Calculated properties

r2SCAN meta-GGA predicts that half-Heusler ZrCoBi (at T = 300 K) has a phonon frequency at 50% of cumulative κ_lat (grain size 100 nm) of 83 1/cm and a phonon frequency at 90% of cumulative κ_lat (grain size 100 nm) of 177 1/cm.

r2SCAN meta-GGA predicts that PrYbS3 (praseodymium ytterbium sulfide) in No. 63 (at T = 300 K) has a phonon frequency at 50% of cumulative κ_lat (grain size 100 nm) of 64 1/cm and a phonon frequency at 90% of cumulative κ_lat (grain size 100 nm) of 140 1/cm.

r2SCAN+U predicts that AgCrO2F2 in No. 11 (at T = 300 K) has a phonon frequency at 50% of cumulative κ_lat (grain size 100 nm) of 69 1/cm and a phonon frequency at 90% of cumulative κ_lat (grain size 100 nm) of 470 1/cm.

r2SCAN meta-GGA predicts that AgAlGeO4 in No. 82 (at T = 300 K) has a phonon frequency at 50% of cumulative κ_lat (grain size 100 nm) of 76 1/cm and a phonon frequency at 90% of cumulative κ_lat (grain size 100 nm) of 291 1/cm.

r2SCAN+U predicts that CsNiPdF5 (cesium nickel palladium fluoride) in No. 74 (at T = 300 K) has a phonon frequency at 50% of cumulative κ_lat (grain size 100 nm) of 117 1/cm and a phonon frequency at 90% of cumulative κ_lat (grain size 100 nm) of 339 1/cm.

r2SCAN meta-GGA predicts that Al2SiSe in No. 122 (at T = 600 K) has a phonon frequency at 50% of cumulative κ_lat (grain size 100 nm) of 81 1/cm and a phonon frequency at 90% of cumulative κ_lat (grain size 100 nm) of 147 1/cm.

r2SCAN+rVV10 predicts that Mg3In2S6 (magnesium indium sulfide) in No. 146 (at T = 600 K) has a phonon frequency at 50% of cumulative κ_lat (grain size 100 nm) of 45 1/cm and a phonon frequency at 90% of cumulative κ_lat (grain size 100 nm) of 154 1/cm.

r2SCAN+U gives double perovskite La2FeCrO6 in No. 14 (at T = 300 K) a phonon frequency at 50% of cumulative κ_lat (grain size 100 nm) of 68 1/cm and a phonon frequency at 90% of cumulative κ_lat (grain size 100 nm) of 262 1/cm.

r2SCAN+U predicts that BaFe2(PO4)2 in P1 (at 600 K) has a phonon frequency at 50% of cumulative κ_lat (grain size 100 nm) of 79 1/cm and a phonon frequency at 90% of cumulative κ_lat (grain size 100 nm) of 510 1/cm.

r2SCAN+rVV10 gives ordered Ba0.5Sr0.5As in No. 189 (at T = 300 K) a phonon frequency at 50% of cumulative κ_lat (grain size 100 nm) of 59 1/cm and a phonon frequency at 90% of cumulative κ_lat (grain size 100 nm) of 110 1/cm.

r2SCAN+rVV10 predicts that the Ba-Ca-Bi compound Ba2CaBi2 in No. 36 (at T = 300 K) has a phonon frequency at 50% of cumulative κ_lat (grain size 100 nm) of 31 1/cm and a phonon frequency at 90% of cumulative κ_lat (grain size 100 nm) of 64 1/cm.

r2SCAN+U gives Rb2MnU3O11 (rubidium manganese uranium oxide) in No. 167 (at T = 300 K) a phonon frequency at 50% of cumulative κ_lat (grain size 100 nm) of 53 1/cm and a phonon frequency at 90% of cumulative κ_lat (grain size 100 nm) of 487 1/cm.

r2SCAN meta-GGA predicts that SrGeOS2 in P212121 (at 600 K) has a phonon frequency at 50% of cumulative κ_lat (grain size 100 nm) of 47 1/cm and a phonon frequency at 90% of cumulative κ_lat (grain size 100 nm) of 289 1/cm.

r2SCAN+rVV10 gives ZrGeTe4 in No. 36 (at T = 600 K) a phonon frequency at 50% of cumulative κ_lat (grain size 100 nm) of 40 1/cm and a phonon frequency at 90% of cumulative κ_lat (grain size 100 nm) of 78 1/cm.

r2SCAN+rVV10 predicts that La4N2Se3 in No. 15 (at T = 300 K) has a phonon frequency at 50% of cumulative κ_lat (grain size 100 nm) of 55 1/cm and a phonon frequency at 90% of cumulative κ_lat (grain size 100 nm) of 160 1/cm.

r2SCAN+rVV10 predicts that Sn2O3 (tin oxide) in No. 148 (at T = 300 K) has a phonon frequency at 50% of cumulative κ_lat (grain size 100 nm) of 61 1/cm and a phonon frequency at 90% of cumulative κ_lat (grain size 100 nm) of 151 1/cm.